compound; space group; theory; result
TlCd2GaTe4; I-42m, #121; r2SCAN; energy of formation -0.41 eV/atom
NaAlSe2; I4/mcm; PBE; net moment 0.00 μB/atom